Computed values

Formula & Symmetry & System & Method & Remark & Result & measured \\
\hline
RbK3Cu2As2 & Pm & - & hybrid DFT (HSE06) & - & calculated widest gap near the Fermi level 1.766 eV; calculated gap between filled and empty levels 1.766 eV & - \\
Mo2S10Sn2W & P1 & neutral antisite S on the Mo sublattice, 30-atom host supercell & TPSSh & doubtful & calculated widest gap near the Fermi level 0.207 eV; calculated gap between filled and empty levels 0.207 eV & - \\
NiTa2O6 & P42/mnm & Cd substituting for Ni, 1 in 4 & HISS & - & calculated widest gap near the Fermi level 5.191 eV; calculated gap between filled and empty levels 5.191 eV; net spin moment of the cell 6 μB; largest spin moment on one atom 1.788 μB & - \\
MgZn5O6 & Pm & Ag substituting for Zn (site 3 of 5), 1 in 10 & DD-RSH-CAM & doubtful: the run may have ended in a false, metastable or unconverged electronic or spin state & calculated widest gap near the Fermi level 1.053 eV; calculated gap between filled and empty levels 0.000 eV & - \\
chalcopyrite CuAlS2 & I-42d & Ge substituting for Al, 1 in 8 & hybrid DFT (HSE06) & doubtful & calculated widest gap near the Fermi level 1.200 eV & undoped CuAlS2 (chalcopyrite, I-42d): band gap = 3.5 eV (298 K) \\
Pb6STe5 & P-3m1 & substitutional Sb impurity at the Pb site (site 2 of 3), 1 out of 24 & hybrid DFT (HSE06) & - & calculated widest gap near the Fermi level 0.951 eV; calculated gap between filled and empty levels 0.000 eV & - \\
AuAlClBr3 & - & Se substituting for Br (site 2 of 3) in a sheet, 1 in 18 & DFT (r2SCAN) & - & calculated widest gap near the Fermi level 2.514 eV; calculated gap between filled and empty levels 1.042 eV & - \\
AgAlCdTe3 & Cm & substitutional Sn impurity at the Al site, 1 out of 6 & DFT (r2SCAN) & - & calculated widest gap near the Fermi level 0.490 eV & - \\